Simulation summary

Compound & Case & Functional & Remark & Nuclear quadrupole coupling constant C_Q of ⁷¹Ga [MHz] \\
\hline
InGaZnO$_4$ (amorphous, quench rate = 270 K/ps) & Ga atom (bonded to 5 O at 1.82 to 2.08 Å), defect-free, quenched sample 5 & r2SCAN with semicore states & such values missed their lab check; a learned potential made the glass & -16.5 \\